a collision-limit estimate on r2SCAN-D4//PBE0-D3(BJ) run on gas-phase reaction SnCl4(NMe3) → SnCl4 + NMe3 (remark: not checked against measurements) finished: upper limit of log10 k∞ (k∞ in s⁻¹) at 200 °C = 10.4, upper limit of log10 k∞ (k∞ in s⁻¹) at 300 °C = 11.8, upper limit of log10 k∞ (k∞ in s⁻¹) at 400 °C = 12.7
a collision-limit estimate on ωB97M-V//PBE0-D3(BJ) run on gas-phase reaction Li(triaz) → Li + triaz, triaz: 1,3-diisopropyltriazenido (remark: not checked against measurements; unsure, as CCSD(T) disagrees) finished: upper limit of log10 k∞ (k∞ in s⁻¹) at 200 °C = -24.1, upper limit of log10 k∞ (k∞ in s⁻¹) at 300 °C = -16.9, upper limit of log10 k∞ (k∞ in s⁻¹) at 400 °C = -11.9
a collision-limit estimate on CCSD(T)//PBE0-D3(BJ) run on gas-phase reaction MgCp(NHtBu) → MgCp + NHtBu (remark: not checked against measurements) finished: upper limit of log10 k∞ (k∞ in s⁻¹) at 200 °C = -17.5, upper limit of log10 k∞ (k∞ in s⁻¹) at 300 °C = -11.2, upper limit of log10 k∞ (k∞ in s⁻¹) at 400 °C = -6.7
a collision-limit estimate on CCSD(T)//PBE0-D3(BJ) run on gas-phase reaction MoF2(OH)3 → MoF(OH)3 + F (remark: not checked against measurements) finished: upper limit of log10 k∞ (k∞ in s⁻¹) at 200 °C = -30.3, upper limit of log10 k∞ (k∞ in s⁻¹) at 300 °C = -22.0, upper limit of log10 k∞ (k∞ in s⁻¹) at 400 °C = -16.2
a collision-limit estimate on r2SCAN-D4//PBE0-D3(BJ) run on gas-phase reaction Te(SH)2 → Te(SH) + SH (remark: not checked against measurements) finished: upper limit of log10 k∞ (k∞ in s⁻¹) at 200 °C = -6.1, upper limit of log10 k∞ (k∞ in s⁻¹) at 300 °C = -2.0, upper limit of log10 k∞ (k∞ in s⁻¹) at 400 °C = 0.9
a collision-limit estimate on ωB97M(2)//PBE0-D3(BJ) run on gas-phase reaction TiHCl3 → TiCl3 + H (remark: not checked against measurements) finished: upper limit of log10 k∞ (k∞ in s⁻¹) at 200 °C = -7.1, upper limit of log10 k∞ (k∞ in s⁻¹) at 300 °C = -3.0, upper limit of log10 k∞ (k∞ in s⁻¹) at 400 °C = -0.1
a collision-limit estimate on ωB97M(2)//PBE0-D3(BJ) run on the gas-phase reaction Si(SiH3)(NMe2)3 → Si(NMe2)3 + SiH3 (remark: not checked against measurements) finished: upper limit of log10 k∞ (k∞ in s⁻¹) at 200 °C = -17.1, upper limit of log10 k∞ (k∞ in s⁻¹) at 300 °C = -10.9, upper limit of log10 k∞ (k∞ in s⁻¹) at 400 °C = -6.5
a collision-limit estimate on CCSD(T)//PBE0-D3(BJ) run on gas-phase reaction PbI4 → PbI3 + I (remark: not checked against measurements) finished: upper limit of log10 k∞ (k∞ in s⁻¹) at 200 °C = 1.3, upper limit of log10 k∞ (k∞ in s⁻¹) at 300 °C = 4.2, upper limit of log10 k∞ (k∞ in s⁻¹) at 400 °C = 6.2
a collision-limit estimate on ωB97M(2)//PBE0-D3(BJ) run on the gas-phase reaction Ga(NHMe)3 → Ga(NHMe)2 + NHMe (remark: not checked against measurements) finished: upper limit of log10 k∞ (k∞ in s⁻¹) at 200 °C = -19.0, upper limit of log10 k∞ (k∞ in s⁻¹) at 300 °C = -12.3, upper limit of log10 k∞ (k∞ in s⁻¹) at 400 °C = -7.6
a collision-limit estimate on ωB97M(2)//PBE0-D3(BJ) run on gas-phase reaction Pt(CO)3(PMe3) → Pt(CO)2(PMe3) + CO (remark: not checked against measurements) finished: upper limit of log10 k∞ (k∞ in s⁻¹) at 200 °C = 10.8, upper limit of log10 k∞ (k∞ in s⁻¹) at 300 °C = 12.1, upper limit of log10 k∞ (k∞ in s⁻¹) at 400 °C = 13.1
a collision-limit estimate on CCSD(T)//PBE0-D3(BJ) run on the gas-phase reaction TiMe(OMe)3 → Ti(OMe)3 + Me (remark: not checked against measurements) finished: upper limit of log10 k∞ (k∞ in s⁻¹) at 200 °C = -6.8, upper limit of log10 k∞ (k∞ in s⁻¹) at 300 °C = -2.1, upper limit of log10 k∞ (k∞ in s⁻¹) at 400 °C = 1.2
a collision-limit estimate on r2SCAN-D4//PBE0-D3(BJ) run on gas-phase reaction TiCl3(OiPr) → TiCl2(OiPr) + Cl (remark: not checked against measurements) finished: upper limit of log10 k∞ (k∞ in s⁻¹) at 200 °C = -28.8, upper limit of log10 k∞ (k∞ in s⁻¹) at 300 °C = -20.8, upper limit of log10 k∞ (k∞ in s⁻¹) at 400 °C = -15.1
a collision-limit estimate on r2SCAN-D4//PBE0-D3(BJ) run on gas-phase reaction BH2(SMe) → BH2 + SMe (remark: not checked against measurements) finished: upper limit of log10 k∞ (k∞ in s⁻¹) at 200 °C = -31.8, upper limit of log10 k∞ (k∞ in s⁻¹) at 300 °C = -23.1, upper limit of log10 k∞ (k∞ in s⁻¹) at 400 °C = -16.9
a collision-limit estimate on r2SCAN-D4//PBE0-D3(BJ) run on the gas-phase reaction [SiH2]2 → 2 SiH2 (remark: not checked against measurements) finished: upper limit of log10 k∞ (k∞ in s⁻¹) at 200 °C = -15.4, upper limit of log10 k∞ (k∞ in s⁻¹) at 300 °C = -9.8, upper limit of log10 k∞ (k∞ in s⁻¹) at 400 °C = -5.9
a collision-limit estimate on r2SCAN-D4//PBE0-D3(BJ) run on gas-phase reaction AlMe2Cl(NMe3) → AlMe2Cl + NMe3 (remark: not checked against measurements) finished: upper limit of log10 k∞ (k∞ in s⁻¹) at 200 °C = 4.4, upper limit of log10 k∞ (k∞ in s⁻¹) at 300 °C = 6.9, upper limit of log10 k∞ (k∞ in s⁻¹) at 400 °C = 8.6
a collision-limit estimate on r2SCAN-D4//PBE0-D3(BJ) run on gas-phase reaction Mn(CO)4 → Mn(CO)3 + CO (remark: not checked against measurements; the functionals disagree widely; a ground state's spin is unsure) finished: upper limit of log10 k∞ (k∞ in s⁻¹) at 200 °C = 1.0, upper limit of log10 k∞ (k∞ in s⁻¹) at 300 °C = 4.2, upper limit of log10 k∞ (k∞ in s⁻¹) at 400 °C = 6.4
a collision-limit estimate on PBE0-D3(BJ) run on gas-phase reaction CuCp(NCMe) → CuCp + MeCN, NCMe: acetonitrile (remark: not checked against measurements) finished: upper limit of log10 k∞ (k∞ in s⁻¹) at 200 °C = 0.7, upper limit of log10 k∞ (k∞ in s⁻¹) at 300 °C = 3.7, upper limit of log10 k∞ (k∞ in s⁻¹) at 400 °C = 5.8
a collision-limit estimate on PBE0-D3(BJ) run on the gas-phase reaction [LuEt3]2 → 2 LuEt3 (remark: not checked against measurements) finished: upper limit of log10 k∞ (k∞ in s⁻¹) at 200 °C = -5.1, upper limit of log10 k∞ (k∞ in s⁻¹) at 300 °C = -0.8, upper limit of log10 k∞ (k∞ in s⁻¹) at 400 °C = 2.2
a collision-limit estimate on ωB97M(2)//PBE0-D3(BJ) run on the gas-phase reaction FeCpI(CO)2 → FeCpI(CO) + CO (remark: not checked against measurements; far from the other functionals; a ground state's spin is unsure) finished: upper limit of log10 k∞ (k∞ in s⁻¹) at 200 °C = -8.7, upper limit of log10 k∞ (k∞ in s⁻¹) at 300 °C = -3.8, upper limit of log10 k∞ (k∞ in s⁻¹) at 400 °C = -0.4
a collision-limit estimate on PBE0-D3(BJ) run on gas-phase reaction [ZnCl(OMe)]2 → 2 ZnCl(OMe) (remark: not checked against measurements) finished: upper limit of log10 k∞ (k∞ in s⁻¹) at 200 °C = -1.6, upper limit of log10 k∞ (k∞ in s⁻¹) at 300 °C = 2.0, upper limit of log10 k∞ (k∞ in s⁻¹) at 400 °C = 4.5
a collision-limit estimate on ωB97M-V//PBE0-D3(BJ) run on gas-phase reaction Li(acac) → Li + acac, acac: acetylacetonato (remark: not checked against measurements) finished: upper limit of log10 k∞ (k∞ in s⁻¹) at 200 °C = -35.9, upper limit of log10 k∞ (k∞ in s⁻¹) at 300 °C = -26.6, upper limit of log10 k∞ (k∞ in s⁻¹) at 400 °C = -20.1
a collision-limit estimate on PBE0-D3(BJ) run on gas-phase reaction Ru(C4H6)(CO)3 → Ru(C4H6)(CO)2 + CO, C4H6: butadiene (remark: not checked against measurements) finished: upper limit of log10 k∞ (k∞ in s⁻¹) at 200 °C = -1.2, upper limit of log10 k∞ (k∞ in s⁻¹) at 300 °C = 2.2, upper limit of log10 k∞ (k∞ in s⁻¹) at 400 °C = 4.6
a collision-limit estimate on r2SCAN-D4//PBE0-D3(BJ) run on gas-phase reaction Si(OMe)3(iPr-amd) → Si(OMe)3 + iPr-amd, iPr-amd: N,N'-diisopropylacetamidinato (remark: not checked against measurements) finished: upper limit of log10 k∞ (k∞ in s⁻¹) at 200 °C = -21.0, upper limit of log10 k∞ (k∞ in s⁻¹) at 300 °C = -13.5, upper limit of log10 k∞ (k∞ in s⁻¹) at 400 °C = -8.3
a collision-limit estimate on PBE0-D3(BJ) run on gas-phase reaction LiH → Li + H (remark: not checked against measurements) finished: upper limit of log10 k∞ (k∞ in s⁻¹) at 200 °C = -8.9, upper limit of log10 k∞ (k∞ in s⁻¹) at 300 °C = -4.7, upper limit of log10 k∞ (k∞ in s⁻¹) at 400 °C = -1.8
a collision-limit estimate on CCSD(T)//PBE0-D3(BJ) run on the gas-phase reaction BMe2(iPr) → BMe2 + iPr (remark: not checked against measurements) finished: upper limit of log10 k∞ (k∞ in s⁻¹) at 200 °C = -24.4, upper limit of log10 k∞ (k∞ in s⁻¹) at 300 °C = -16.7, upper limit of log10 k∞ (k∞ in s⁻¹) at 400 °C = -11.2
a collision-limit estimate on ωB97M(2)//PBE0-D3(BJ) run on gas-phase reaction Nb(iBu)Cl4 → NbCl4 + iBu (remark: not checked against measurements) finished: upper limit of log10 k∞ (k∞ in s⁻¹) at 200 °C = 2.1, upper limit of log10 k∞ (k∞ in s⁻¹) at 300 °C = 5.3, upper limit of log10 k∞ (k∞ in s⁻¹) at 400 °C = 7.5
a collision-limit estimate on PBE0-D3(BJ) run on the gas-phase reaction [Al(NHtBu)3]2 → 2 Al(NHtBu)3 (remark: not checked against measurements) finished: upper limit of log10 k∞ (k∞ in s⁻¹) at 200 °C = -4.4, upper limit of log10 k∞ (k∞ in s⁻¹) at 300 °C = 0.1, upper limit of log10 k∞ (k∞ in s⁻¹) at 400 °C = 3.3
a collision-limit estimate on ωB97M(2)//PBE0-D3(BJ) run on gas-phase reaction SnCl(NMe2)3 → Sn(NMe2)3 + Cl (remark: not checked against measurements) finished: upper limit of log10 k∞ (k∞ in s⁻¹) at 200 °C = -24.4, upper limit of log10 k∞ (k∞ in s⁻¹) at 300 °C = -17.1, upper limit of log10 k∞ (k∞ in s⁻¹) at 400 °C = -12.0
a collision-limit estimate on PBE0-D3(BJ) run on gas-phase reaction Al(NEt2)3 → Al(NEt2)2 + NEt2 (remark: not checked against measurements) finished: upper limit of log10 k∞ (k∞ in s⁻¹) at 200 °C = -19.1, upper limit of log10 k∞ (k∞ in s⁻¹) at 300 °C = -12.1, upper limit of log10 k∞ (k∞ in s⁻¹) at 400 °C = -7.2
a collision-limit estimate on ωB97M-V//PBE0-D3(BJ) run on the gas-phase reaction InF2(OH) → InF2 + OH (remark: not checked against measurements) finished: upper limit of log10 k∞ (k∞ in s⁻¹) at 200 °C = -19.4, upper limit of log10 k∞ (k∞ in s⁻¹) at 300 °C = -13.0, upper limit of log10 k∞ (k∞ in s⁻¹) at 400 °C = -8.5
a collision-limit estimate on ωB97M(2)//PBE0-D3(BJ) run on gas-phase reaction Sn(NMe2)3(OiPr) → Sn(NMe2)2(OiPr) + NMe2 (remark: not checked against measurements) finished: upper limit of log10 k∞ (k∞ in s⁻¹) at 200 °C = -7.0, upper limit of log10 k∞ (k∞ in s⁻¹) at 300 °C = -2.2, upper limit of log10 k∞ (k∞ in s⁻¹) at 400 °C = 1.1
a collision-limit estimate on r2SCAN-D4//PBE0-D3(BJ) run on gas-phase reaction BCl2(Me-amd) → BCl(Me-amd) + Cl, Me-amd: N,N'-dimethylacetamidinato (remark: not checked against measurements) finished: upper limit of log10 k∞ (k∞ in s⁻¹) at 200 °C = -29.4, upper limit of log10 k∞ (k∞ in s⁻¹) at 300 °C = -21.2, upper limit of log10 k∞ (k∞ in s⁻¹) at 400 °C = -15.5